Computed values

We ran HISS on TiOs2Pb (#225) and found that its longitudinal speed of sound in a polycrystal is 5.127 km/s, its transverse speed of sound in a polycrystal is 2.803 km/s and its elastic Debye temperature is 370.7 K.